First-principles data

formula, system, functional, remark, "vertical transition energy for radiative hole capture, initial charge state +6 [eV]", vertical photoionisation energy for hole release from charge state +7 [eV]
monoclinic hafnium oxide, "P on the O site, on the O site with 3 Hf neighbours at a mean 2.08 Å, net spin 0 μB at charge +7 and 1 μB at charge +6", HISS, it has rearranged away from the named sites; one charge is never the lowest (negative U); an unsure charge correction; the host also self-traps holes; such values missed their lab check, 0.93, 5.11